ZrSn3C4 (space group P-43m) (+1% uniaxial strain along [001]) was studied in DFT (PBEsol) (remark: without LO-TO splitting), where its highest zone-center phonon equals 690 cm-1.
Within DFT (PBEsol), orthorhombic CaH$_{4}$Pb (space group No. 31) (remark: without LO-TO splitting) is found to have a highest zone-center phonon of 1004 cm-1.
Within SevenNet-0+D3(BJ) (machine-learned potential), hexagonal GaInTe$_{2}$ (space group No. 187) (remark: without LO-TO splitting) is found to have a highest zone-center phonon of 242 cm-1.
rock-salt lanthanum antimonide (+0.5% biaxial strain in the (001) plane) was studied in r2SCAN meta-GGA (remark: without LO-TO splitting), where its highest zone-center phonon equals 119 cm-1.